Computed values

formula, case, method, remark, result
"indium gallium oxide (amorphous, 1 In per 2 Ga)", "O vacancy (charge +1; the missing O was bonded to 1 In and 2 Ga; nearest metals Ga at 1.6 Å, In at 1.8 Å, Ga at 2.6 Å, Ga at 3.3 Å and In at 3.4 Å)", HSE06, not checked against measurements; a learned potential made the glass, energy relative to the mean of the two neighbouring charge states (positive if this form is never stable) 0.65 eV
a-InGaZnO (In:Ga:Zn = 1:3:2), "interstitial H (charge 0; as H on metal; nearest metals Zn at 1.7 Å, Ga at 2.8 Å, Ga at 2.8 Å, Zn at 3.0 Å and Zn at 3.1 Å)", HSE06, not checked against measurements; a learned potential made the glass; the structure isn't a minimum in HSE06, "energy relative to the mean of the two neighbouring charge states (positive if this form is never stable, counting only the hydride at -1) 1.80 eV"
"indium gallium oxide (amorphous, 1 In per 1 Ga)", "O vacancy holding one H (charge 0; as H on metal; the missing O was bonded to 3 In; nearest metals In at 1.9 Å, In at 2.1 Å, Ga at 3.2 Å, In at 3.3 Å and In at 3.5 Å)", HSE06, not checked against measurements; a learned potential made the glass; it may ionize in a larger cell, energy relative to the mean of the two neighbouring charge states (positive if this form is never stable) 0.59 eV
a-InGaZnO (In:Ga:Zn = 4:2:3), "O vacancy holding one H (charge 0; as H on metal; the missing O was bonded to 1 In, 1 Ga and 1 Zn; nearest metals Ga at 2.1 Å, Zn at 2.2 Å, In at 2.5 Å, Zn at 3.0 Å and Zn at 3.5 Å)", HSE06, not checked against measurements; a learned potential made the glass; a separate and much higher structure than the next lower charge's; it may ionize in a larger cell, energy relative to the mean of the two neighbouring charge states (positive if this form is never stable) 1.70 eV